Computed values

bare alpha-Al2O3 (0001), O atom (in C5HF6O2; bonded to C, and to Al of the surface; one of 2 alike) of reacted hexafluoroacetylacetone (enol) (split into C5HF6O2 (on Al) and H (on O)), 0.73 nm⁻² coverage
functional: r2SCAN on r2SCAN+rVV10 geometries
remark: other products may be lower; less sure, as electrons probably drifted into a level that the hole pulls down
Bader charge of O with the core hole (hole charge included): -0.77 e
increase in the adsorbate's Bader electron population with the core hole (an overestimate of the charge transfer): 0.13

an isolated pair of neutral Si and Ar atoms, lowest electronic state found, spin-unrestricted
functional: scalar-relativistic r2SCAN
N_α − N_β at R = 0.15 Å: 0.00
N_α − N_β at R = 0.2 Å: 0.00
N_α − N_β at R = 0.25 Å: 0.00
N_α − N_β at R = 0.3 Å: 0.00
N_α − N_β at R = 0.35 Å: 0.00
N_α − N_β at R = 0.4 Å: 2

an isolated pair of neutral Cd atoms, lowest electronic state found, spin-unrestricted
functional: scalar-relativistic CCSD(T)
remark: unlike r2SCAN's
N_α − N_β at R = 1.5 Å: 0.00

amorphous In-Ga oxide (In:Ga = 3:1), O atom (bonded to 3 In and 1 Ga; 2.36 Å from the defect) at an O vacancy (charge +2; the missing O was bonded to 3 In and 1 Ga; nearest metals Ga at 1.9 Å, In at 2.3 Å, In at 2.5 Å, In at 2.5 Å and In at 3.4 Å)
functional: HSE06 on r2SCAN geometries
remark: such values missed their lab check; a learned potential made the glass; includes a lasting rearrangement of the glass
¹⁷O quadrupole coupling constant (C_Q): -2.98 MHz

Br-loss channel forming NCl⁻ in DEA to gaseous NClBr
functional: PBE0-D3(BJ)//ωB97X-D3(BJ)
remark: not checked against measurements
thermochemical threshold at 0 K: 0.91 eV

amorphous HfO2 with 6.7 OH/nm², reaction O-H* + HfCp2Cl2 → O-Hf(C5H5)Cl2* + CpH (HfCp2Cl2 = dichlorobis(cyclopentadienyl)hafnium) at a full inhibitor layer of acetylacetone (enol) (bound by Hacac + OH* → C5H7O2* + H2O; 3.3 per nm²), 1.19 nm² supercell
functional: optB88-vdW//r2SCAN+rVV10
remark: not checked against measurements; from a constrained structure, not a true saddle; one patch of a glass that a learned potential made
energy of the transition state with respect to the separated reactants: 3.09 eV
activation barrier relative to the adsorbed state: 4.02 eV
transition-state energy difference between the inhibited and uninhibited surfaces (inhibited − uninhibited, each at its best site): 3.82 eV

amorphous In-Ga-Zn-O (In:Ga:Zn = 4:2:3), O vacancy (charge +1; the missing O was bonded to 4 In; nearest metals In at 2.2 Å, In at 2.3 Å, In at 2.4 Å, In at 2.5 Å and In at 3.2 Å)
functional: HSE06 on r2SCAN geometries
remark: not checked against measurements; a learned potential made the glass; it may ionize in a larger cell; this form is never the stable one in HSE06
root-mean-square width of the entire electron spin resonance spectrum arising from indium, gallium and hydrogen hyperfine interactions: 173.4 mT
standard deviation of the full EPR spectrum due to In, Ga and H hyperfine splittings excluding the largest-contributing nucleus: 96.6 mT
spin delocalization (participation ratio, fraction of the ~170-atom cell): 0.142

trigonal Te (P3121, no. 152), Na interstitial (Na_i), Δμ_i = 0 for all elements, relative to the elemental phases
functional: HSE
remark: an unsure finite-size correction; a lower state may be missing; not checked against measurements
defect formation energy at mid-gap: -0.43 eV
stable charge state q at midgap E_F: 1 e
formation energy at the VBM for charge state +1: -0.79 eV

(101) surface of α-cristobalite SiO2 with a single-silanol density of 4.9 nm⁻², etch step (*CH2)(*O)2SiF + HF(g) + NH3(g) → (*CH2)(*O)SiF2 + *OH + NH3(g) (HF breaking the Si-O back bond, with NH3 as the proton's relay; CH2 in place of one of the site's O neighbours), 1.63 nm² surface cell
functional: r2SCAN+rVV10
remark: not checked against measurements
energy of the separated products relative to the separated reactants: 0.13 eV
rxn energy (sep. reactants → sep. products, best site found): -0.43 eV
relative energy of the adsorbed product state (separated reactants = 0): -0.52 eV

diamond cubic Si (Fd-3m), Mg on Si's site, charge 0, spin 1, about C3v symmetry, nucleus: Si with 4 Si at 2.34 to 2.36 Å, 5.78 Å from the atom with the most spin, mean of 3 alike
functional: HSE
remark: the isotropic part lacks core polarization
Si-29 contact hyperfine constant: -1.86 MHz
anisotropic part b of the silicon-29 hyperfine interaction (where A∥ = a + 2b): -0.61 MHz

SiMe4 adsorbed on β-Si3N4(0001) with 6.0 OH and 6.0 NH per nm², coverage 0.67 per nm², intact
functional: r2SCAN+rVV10
remark: the surface is metastable, as it has a lower form
min. nonbonded d(H···O), H in adsorbate, O in surface: 2.56 Å

CH2CHC(O)CHCC* + O* → CHCHC(O)CHCC* + OH* on Rh(211)
functional: harmonic transition-state theory on r2SCAN+rVV10//rev-vdW-DF2
remark: the same calculation in rev-vdW-DF2 missed its lab check on barriers; the slab's lower magnetic state isn't used
log₁₀(k_1/s⁻¹), forward step, per site with θ = 1 for each adsorbed reactant, T = 200 °C: -0.5
log₁₀(k_1/s⁻¹), forward step, per site with θ = 1 for each adsorbed reactant, T = 300 °C: 1.8
log₁₀(k_1/s⁻¹), forward step, per site with θ = 1 for each adsorbed reactant, T = 400 °C: 3.5
log10 of the reverse rate coefficient in s⁻¹ per surface site at 300 °C, for unit coverages of the reacting species: 1.0